Computed values

Crystal	Space group	Functional	V/N [Å³ per atom]
La2AgSi2	C2/m	DFT (PBEsol)	23.4
TiTa$_{8}$	I4/mmm, no. 139	DFT (PBEsol)	17.5